{"compound": "water molecule taken up intact or as two OH groups by a loosely packed amorphous InGaZnO₄ network of density 5.53 g/cm³", "system": "at a site beside a void where it rests at charge 0 as two hydroxyls, with O bonded to Zn at 1.96 Å, In at 2.22 Å, and O bonded to In at 2.23 Å, In at 2.23 Å, In at 2.57 Å", "method": "r2SCAN meta-GGA", "remark": "a learned potential made the glass; not checked against measurements, and a related check on crystals missed; one site in one model; includes a lasting rearrangement of the glass", "energy as two hydroxyls less that as the whole molecule [eV]": -0.34}
{"compound": "incorporated water (one molecule, as H2O or two hydroxyls) in amorphous In-Ga-Zn-O with [In]:[Ga]:[Zn] = 5:1:3", "system": "sites beside voids, averaged", "method": "HISS", "remark": "a learned potential made the glass; not checked against measurements, and a related check on crystals missed", "energy as two hydroxyls less that as the whole molecule [eV]": -1.01}